Task: estimate the hybrid DFT (HSE06) result for SrGeTeO6 (P-31c).
Answer: electronic contribution to the dielectric constant 3.12, refractive index 1.77, Δn 0.150, below-gap reflectance 0.077 and electronic dipole polarizability 12.0 Å³ per formula unit